crystal & space group & case & method & result \\
\hline
CuPt & P4/nmm & on the lattice of PtAu & r²SCAN+SOC & electronic density of states near the Fermi level (within about 0.2 eV) 0.644 states/eV per atom; average electron speed at the Fermi level 4.854 10⁵ m/s \\
PtAu₃ & I4/mmm & - & PBEsol & electronic density of states near the Fermi level (within about 0.2 eV) 0.337 states/eV per atom; average electron speed at the Fermi level 8.746 10⁵ m/s; Drude plasma energy ħω_p averaged over directions 6.799 eV; unscreened plasma energy in the basal plane 6.583 eV; c-axis unscreened plasma energy 7.210 eV; orientation-averaged ρλ product 10.67 10⁻¹⁶ Ω m² \\